The reaction [C2H4S2]H* + MoCl5 → [C2H4S2]MoCl4* + HCl at a full inhibitor layer of 1,2-ethanedithiol (bound by ethanedithiol + NH2* → C2H5S2* + NH3; 3.4 per nm²) on amorphous Si3N4 film surface with NH2 and NH site densities of 4.3 and 4.3 nm⁻², respectively (simulation cell cross-section 1.16 nm²) was studied in r²SCAN+rVV10 (remark: not checked against measurements; its edge-sharing tetrahedra may be unusually reactive; one patch of a glass that a learned potential made; the reference layer relaxed to a lower form; the slab has a lower form), where its apparent barrier (transition state vs. separated reactants) equals -0.34 eV, its E_a from the adsorbed state equals 0.73 eV, its final-state energy with products adsorbed, relative to reactants at infinite separation equals -0.98 eV and its ΔE_rxn (separated reactants → separated products) equals -0.56 eV.
Within ωB97M-V//r²SCAN+rVV10, the reaction O-[C3H9Si]* + ZrCl4 → O-ZrCl3* + [C3H9Si]Cl at a full inhibitor layer of (dimethylamino)trimethylsilane (bound by SiMe3(NMe2) + H* → SiC3H9* + C2H7N; 2.8 per nm²) on a-SiO2 with a surface OH coverage of 4.1 per nm² (simulation cell cross-section 1.45 nm²) (remark: not checked against measurements; one patch of a glass that a learned potential made; the slab has a lower form) is found to have an apparent barrier (transition state vs. separated reactants) of 0.91 eV, an E_a from the adsorbed state of 1.56 eV, a final-state energy with products adsorbed, relative to reactants at infinite separation of -0.56 eV and a ΔE_rxn (separated reactants → separated products) of -0.10 eV.
The reaction [C2H3O2]* + MoO2Cl2 → Cl* + [C2H3O2]MoO2Cl* at a full inhibitor layer of acetic acid (bound by AcOH + OH* → C2H3O2* + H2O; 5.4 per nm²), less one molecule per cell, on amorphous Al2O3 with 7.2 OH per nm² (1.11 nm² cell) was studied in ωB97M-V//r²SCAN+rVV10 (remark: not checked against measurements; one patch of a glass that a learned potential made; the reference layer relaxed to a lower form; the slab has a lower form), where its apparent barrier (transition state vs. separated reactants) equals 0.23 eV, its E_a from the adsorbed state equals 1.42 eV and its final-state energy with products adsorbed, relative to reactants at infinite separation equals -0.25 eV.
Within optB88-vdW//r²SCAN+rVV10, the reaction HfCp(NMe2)3 → C11H22HfN3* + H* (by C-H scission; HfCp(NMe2)3 = (cyclopentadienyl)tris(dimethylamido)hafnium) at a full inhibitor layer of acetylacetone (enol) (bound by Hacac → C5H7O2* + ½ H2; 2.7 per nm²) on W(110) (clean surface) (simulation cell cross-section 1.48 nm²) (remark: not checked against measurements) is found to have an apparent barrier (transition state vs. separated reactants) of 1.44 eV, an E_a from the adsorbed state of 2.41 eV and a ΔE_TS, inhibited minus uninhibited surface, each at its best site of 3.96 eV.